Ta-Nb-Ni-Ir compound TaNbNi4Ir2 in Amm2 by r²SCAN -> absolute value of eQV_zz/h at the niobium nucleus 68.4 MHz, Nb NQR frequency ν_NQR (highest line) 10.8 MHz